Calculated properties

We ran r²SCAN on Ca2PbMoO6 [Cmcm, No. 63] and found that its net moment is 0.00 μB/atom.
When Cr(BF4)F [C2, No. 5] is calculated with r²SCAN+rVV10, the calculated band gap is 1.73 eV.
When BeClF [Pna2_1, No. 33] is calculated with r²SCANh, the calculated band gap is 7.66 eV.
When AlHTe [R-3, No. 148] is calculated with r²SCAN, the volume is 24.5 Å³/atom.
We ran r²SCAN on SmTlPb2 [P4/mmm, No. 123] (remark: 4f moments left out) and found that its net moment is 0.00 μB/atom.
Experiment gives GdVO4 (I41/amd) a density of 5.47 g/cm³ (single crystal). We ran r²SCAN+U on scheelite GdVO4 and found that its density is 6.18 g/cm³ and its energy above competing phases is 21 meV/atom.
We ran r²SCAN+rVV10 on K2Ra2V3F12 [P3m1, No. 156] and found that its energy of formation is -3.41 eV/atom.
When ZnMn2MoO6 [R3] is calculated with r²SCAN+U, the volume is 11.2 Å³/atom.